ordered Sc0.75In0.25N in P4/mmm, uniaxially strained by +1% along [001] / r2SCAN / V/N: 11.9 Å3/atom
2H-AgAlO2 / r2SCAN+D3(BJ) / frequency of the lowest Γ-point optical mode (negative values denote imaginary frequencies): 45.07 cm^-1 / orientationally averaged electronic relative permittivity εr,∞: 5.323 / n_avg (long-wavelength limit, mean over directions): 2.307 / ne − no: -0.112